gas-phase EI fragmentation SiF2 + e⁻ → [SiF]⁺ + F + 2e⁻ / B2GP-PLYP-D3(BJ)//ωB97X-D3(BJ) (remark: not checked against measurements) / reaction threshold energy from thermochemistry at 0 K: 13.88 eV
bare Ge(100) with tilted surface dimers in a p(2×2) arrangement, etch step CH3F(g) → CH3 (on 1 Ge) + F (on 1 Ge) (CH3F breaking its C-F bond), 1.28 nm² cell / rev-vdW-DF2//r2SCAN+rVV10 (remark: not checked against measurements) / adsorption energy before reaction (negative if bound): -0.31 eV / energy of reaction, separated reactants to product: -1.92 eV
wurtzite AlN, arsenic on the aluminum site (AsAl), neutral, averaged over directions / HSE06 (partly with r2SCAN force constants) + T-matrix and Boltzmann transport (remark: the same calculation in r2SCAN missed its lab check) / defect concentration for a 10% reduction in lattice thermal conductivity at room temperature: 2.3e+18 per cm³ / defect concentration for a 50% reduction in lattice thermal conductivity at room temperature: 4.1e+19 per cm³
AlNi (Pm-3m, No. 221), [1-11]-oriented step edge on the (110) face, unreconstructed, one layer high, from the vicinal (5 4 -1) surface with terraces 10.5 Å wide, mean over the Ni atoms with 10 neighbours within 2.98 Å / PBEsol / outward relaxation perpendicular to the vicinal surface relative to the bulk-terminated position: -0.12 angstrom / mean signed deviation of bond lengths from their bulk values: -1.8 % / ε_d − E_F (occupied states only): -1.99 eV
amorphous InGaZnO4 (cooled at 3 K/ps), O atom (bonded to 3 Ga; 3.29 Å from the defect) at an O vacancy holding one H (charge -1; as H on metal; the missing O was bonded to 2 In and 1 Zn; nearest metals Zn at 1.4 Å, Ga at 1.5 Å, In at 2.4 Å, Zn at 2.9 Å and Zn at 3.5 Å) / LAK on r2SCAN geometries (remark: such values missed their lab check; a learned potential made the glass; metals trap two of the electrons, and in HSE06 such forms are almost never as stable as charge +1) / ¹⁷O C_Q: 4.66 MHz
the gas-phase dissociative ionization e⁻ + Ge(NMe2)4 → Ge(NMe2)3 + NMe2⁺ + 2 e⁻ / r2SCAN-D4//ωB97X-D3(BJ) (remark: not checked against measurements; a ground state's spin is unsure; the ion is taken intact, though it has a lower isomer) / reaction threshold energy from thermochemistry at 0 K: 11.27 eV
4H-CSi, manganese on the silicon site (MnSi), 4H polytype, charge -2, spin 5/2, on the hexagonal site of Si, about C3v symmetry, nucleus: Si with 4 C at 1.82 to 1.90 Å, 3.08 Å from the atom with the most spin, mean of 9 alike / HSE06 / Voronoi spin population of the atom: 0.024 electrons / spin-up minus spin-down s occupation in the atom's PAW sphere: 0.003 electrons / integrated p spin density inside the atomic PAW sphere: 0.004 electrons / atomic d spin population ρ_d (PAW sphere): 0.005 electrons
boron-doped zinc blende Ga0.75Sc0.25N, 16.7 at.% on the cation sublattice, stress-free, one quasi-random Ga28Sc12B8N48 cell / r2SCAN+rVV10 / effective coordination number of N: 2.9 / average bond length l_av of N: 1.792 angstrom